Cu at the Σ5 (310)[001] symmetric tilt grain boundary in bcc W (on W sites, solute coverage 3.15 atoms/nm²) was studied in r2SCAN + Landauer transport (remark: this method missed its lab check on pure metals' clean boundaries; may not be converged), where its specific resistance added to the clean boundary's equals 0.31 fΩ m², its specific resistance equals 1.44 fΩ m², its mean electron reflection probability equals 55.7 % and its Landauer conductance per area equals 0.3863 ×10¹⁵ S/m².

W at the grain boundary of a Σ5 (001) twist bicrystal of fcc Ir (on Ir sites, solute coverage 1.35 atoms/nm²) was studied in r2SCAN + Landauer transport (remark: this method missed its lab check on pure metals' clean boundaries; may not be converged), where its specific resistance added to the clean boundary's equals 0.061 fΩ m², its specific resistance equals 0.665 fΩ m², its mean electron reflection probability equals 57.4 % and its Landauer conductance per area equals 0.8634 ×10¹⁵ S/m².

the bcc-Mo Σ19 (116)[1-10] symmetric tilt grain boundary containing Sn (on Mo sites, solute coverage 3.27 atoms/nm²) was studied in LAK + Landauer transport (remark: the same calculation in r2SCAN missed its lab check on pure metals' clean boundaries; the solute changed the boundary's structure; may not be converged), where its specific resistance added to the clean boundary's equals 0.25 fΩ m², its specific resistance equals 1.15 fΩ m², its mean electron reflection probability equals 57.8 % and its Landauer conductance per area equals 0.5044 ×10¹⁵ S/m².

Ni at the Σ9 (114)[1-10] symmetric tilt grain boundary in fcc Rh (substituting for Rh, 3.26 solute atoms per nm²) was studied in r2SCAN + Landauer transport (remark: this method missed its lab check on pure metals' clean boundaries; what a magnetic solute adds depends strongly on the functional; the functionals differ on the solute's moment; may not be converged), where its specific resistance added to the clean boundary's equals 0.021 fΩ m², its specific resistance equals 0.431 fΩ m², its mean electron reflection probability equals 50.5 % and its Landauer conductance per area equals 1.172 ×10¹⁵ S/m².

Within r2SCAN + Landauer transport, B at the Σ3(112)[1-10] symmetric tilt GB in fcc Cu (interstitial segregant, 3.19 atoms/nm² of boundary) (remark: this method missed its lab check on pure metals' clean boundaries; the solute changed the boundary's structure; may not be converged) is found to have a specific resistance added to the clean boundary's of 0.151 fΩ m², a specific resistance of 0.256 fΩ m², a mean electron reflection probability of 22.4 % and a Landauer conductance per area of 0.8745 ×10¹⁵ S/m².